Computed values

LAK on r2SCAN geometries predicts that an O atom (bonded to 1 In and 2 Zn at 1.80 to 2.12 Å) in amorphous InGaZnO4 of low density (4.75 g/cm³) (defect-free, quenched sample 7) (remark: such values missed their lab check; a learned potential made the glass; the sign means little, as η is near 1) has a ¹⁷O C_Q of -4.64 MHz.
HSE06 on r2SCAN geometries predicts that an O atom (bonded to 4 Zn; 3.65 Å from the defect) at an O vacancy holding one H (charge -1; as H on metal; the missing O was bonded to 1 Ga and 3 Zn; nearest metals Ga at 1.8 Å, Zn at 1.9 Å, Zn at 2.2 Å, Zn at 2.6 Å and Zn at 3.3 Å) in amorphous In-Ga-Zn oxide (In:Ga:Zn = 1:3:6) (remark: such values missed their lab check; a learned potential made the glass; metals trap two of the electrons, and in HSE06 such forms are almost never as stable as charge +1) has a ¹⁷O C_Q of 2.56 MHz.